formula & case & method & remark & electron affinity [eV] \\
\hline
MoSeTe & 2D form & DFT (LDA) & doubtful & 4.21 \\
HfSTe & 2D form, two layers, parallel, S over Hf & DFT-r2SCAN & - & 5.24 \\
SnS$_2$ (tin(IV) sulfide) & 2D form, two layers, turned 180°, S over a deeper S & r2SCAN+D3(BJ) & - & 5.21 \\
HgGeSe$_2$ & 2D form & DFT-PBEsol & doubtful & 5.40 \\